1. fluorine-functionalized amorphous SiO$_{2}$ at a coverage of 4.1 F/nm², methoxo(methyl)bis(methylcyclopentadienyl)hafnium adsorbed, 1.45 nm² supercell: rev-vdW-DF2//r2SCAN+rVV10 (remark: not checked against measurements; one patch of a glass that a learned potential made; the adsorbed molecule has a nearly broken bond; the slab has a lower form) E$_{ads}$ of the molecule (negative = bound) -0.71 eV
2. clean TiN(100) surface, reaction RuO4 → RuO3* + O* at a full inhibitor layer of CF3COOH (bound by CF3COOH → C2O2F3* + ½ H2; 5.6 per nm²), supercell area 1.78 nm², p$_{gas}$ = 10 Pa: transition-state theory on rev-vdW-DF2//r2SCAN+rVV10 (remark: not checked against measurements; from a constrained structure, not a true saddle; its electronic state is in doubt; other bonds change too; the inhibitors move aside, over an unknown barrier; the top is only an upper limit; the top may be a constrained point on the way into the layer; with estimated vibrations) common logarithm of the forward reaction rate coefficient (per second, from the adsorbed state) at 250 °C -13.4, log10 of the site-normalised forward rate (s⁻¹) at 250 °C, reverse step neglected -23.9
3. chlorinated monoclinic HfO2(-111), with 2.3 terminal Cl and 6.9 bridging Cl per nm², reaction Ru(dmbd)(CO)3 → Ru(dmbd)(CO)2* + CO (Ru(dmbd)(CO)3 = tricarbonyl(2,3-dimethylbutadiene)ruthenium), 1.31 nm² cell: rev-vdW-DF2//r2SCAN+rVV10 (remark: r2SCAN+rVV10 missed its lab check on barriers; includes the strain of a crowded layer) activation energy from the adsorbed state 1.69 eV, apparent barrier (transition state vs. separated reactants) 1.17 eV